Computed values

## rutile GeO2, hydrogen interstitial, 1×10²⁰ cm⁻³ of defects in the +1 charge state, neglecting phonon-carrier scattering
HSE06 (partly with r²SCAN force constants) + T-matrix and Boltzmann transport results
remark: the same calculation in r2SCAN missed its lab check on dopants that give free carriers; the defect's scattering is probably a little low
average defect scattering rate of 1.5 THz phonons from the force-constant difference alone: 0.11 ns⁻¹
average defect scattering rate of 2 THz phonons from the force-constant difference alone: 0.33 ns⁻¹
average defect scattering rate of 3 THz phonons from the force-constant difference alone: 1.9 ns⁻¹
average defect scattering rate of 4 THz phonons from the force-constant difference alone: 8.4 ns⁻¹
average defect scattering rate of 6 THz phonons from the force-constant difference alone: 28 ns⁻¹
average defect scattering rate of 8 THz phonons from the force-constant difference alone: 30 ns⁻¹

## interstitially incorporated C close to where the Al2O3 film meets the 4H-SiC(0001) substrate, a-Al2O3 on 4H-SiC(000-1), C face, interface 2, 4.0 Å into the Al2O3, neighbours 1 Al, 2 O at q = +2, 5 Al at q = -4
hybrid DFT (HSE06) results
remark: one site in one model; the glass itself may hold the carrier; includes a wider rearrangement of the stack; the defect moves or rebonds away from this site; its depth differs with its charge; this method missed its lab check; includes rebonding
vertical -3 → -4 trap level referenced to the VBM of 4H-SiC: 4.18 eV
reorganisation energy released in charge state -4 after vertical charge transition from -3: 1.40 eV
vertical -4 → -3 trap level referenced to the VBM of 4H-SiC: 0.89 eV
reorganisation energy released in charge state -3 after vertical charge transition from -4: 1.89 eV
mass-weighted displacement ΔQ between charge states -3 and -4: 11.9 amu^½ Å

## amorphous Ga-Zn oxide (Ga:Zn = 2:1), O atom (bonded to 1 Ga and 3 Zn; 3.39 Å from the defect) at an O vacancy (charge 0; the missing O was bonded to 3 Ga; nearest metals Ga at 1.4 Å, Ga at 2.2 Å, Ga at 2.8 Å, Zn at 3.3 Å and Ga at 3.3 Å)
LAK on r²SCAN geometries results
remark: such values missed their lab check; a learned potential made the glass
¹⁷O quadrupole coupling constant (C_Q): -2.08 MHz

## C [Fd-3m], substitutional lithium impurity, total spin moment of 1 μB in the -2 charge state and 0 μB in the -3 charge state
HISS results
remark: an unsure charge correction; such values missed their lab check
vertical emission energy for radiative electron capture at charge state -2: 1.12 eV
vertical optical transition energy for electron ionization at q = -3: 1.50 eV
photon energy of vertical emission on hole capture at charge -3, if radiative: 4.52 eV
vertical valence-band-to-defect transition energy, initial charge -2: 4.90 eV